First-principles data

* TaNbCo4Al6 (space group I4/mmm), -0.5% equibiaxial strain in (100): r²SCAN+SOC average volume per atom 12.9 Å³ per atom
* ZnIn4P4S (space group R3m): sX-LDA theoretical E_g^dir 0.883 eV